Calculated properties

r2SCAN+rVV10 gives Ca3BiP [P21/m] a distance between the nearest calcium and phosphorus atoms of 2.75 Å and a distance between the nearest calcium and bismuth atoms of 3.15 Å. r2SCAN+rVV10 gives C₂₁H₁₇ClFN₃O₂ [#1] a distance between the nearest carbon and chlorine atoms of 1.73 Å. DFT (r2SCAN) predicts that TmNi₂B₂C [#139] has a distance between the nearest boron and carbon atoms of 1.49 Å, a distance between the nearest nickel and boron atoms of 2.07 Å and a distance between the nearest thulium and carbon atoms of 2.45 Å. r2SCAN+rVV10 gives KIn(C₂O₄)₂·4H₂O [#88] a distance between the nearest hydrogen and oxygen atoms of 0.97 Å, a distance between the nearest carbon and oxygen atoms of 1.24 Å, a distance between the nearest indium and oxygen atoms of 2.22 Å and a distance between the nearest potassium and oxygen atoms of 2.72 Å. r2SCAN+U+rVV10 predicts that KNaCoCl₄ [#11] has a distance between the nearest cobalt and chlorine atoms of 2.25 Å, a distance between the nearest sodium and chlorine atoms of 2.78 Å and a distance between the nearest potassium and chlorine atoms of 3.01 Å. r2SCAN+rVV10 predicts that Cs₆Au₂OBr₂ [#12] has a distance between the nearest cesium and oxygen atoms of 2.82 Å, a distance between the nearest cesium and bromine atoms of 3.51 Å and a distance between the nearest cesium and gold atoms of 3.54 Å. DFT (r2SCAN) predicts that SrCa₂Zn₃ [#123] has a distance between the nearest calcium and zinc atoms of 3.15 Å and a distance between the nearest strontium and zinc atoms of 3.36 Å. DFT (r2SCAN) gives NaNiMnSe3 [P21/m] a distance between the nearest nickel and selenium atoms of 2.35 Å, a distance between the nearest manganese and selenium atoms of 2.54 Å and a distance between the nearest sodium and selenium atoms of 2.96 Å. r2SCAN+rVV10 gives K2CuSb [Cmcm] a distance between the nearest copper and antimony atoms of 2.49 Å and a closest K–K contact distance of 3.51 Å. DFT (r2SCAN) gives HfZrAu₂Ga₂ [#187] a distance between the nearest gold and gallium atoms of 2.56 Å, a distance between the nearest hafnium and gold atoms of 2.87 Å and a distance between the nearest zirconium and gallium atoms of 2.88 Å. DFT (r2SCAN) gives LiIn₂PaS₆ [#146] a distance between the nearest indium and sulfur atoms of 2.56 Å, a distance between the nearest lithium and sulfur atoms of 2.58 Å and a distance between the nearest protactinium and sulfur atoms of 2.65 Å. DFT (r2SCAN) predicts that SrCa2AsN [P4/mmm] has a distance between the nearest calcium and nitrogen atoms of 2.38 Å, a distance between the nearest strontium and nitrogen atoms of 2.53 Å and a distance between the nearest strontium and arsenic atoms of 3.37 Å.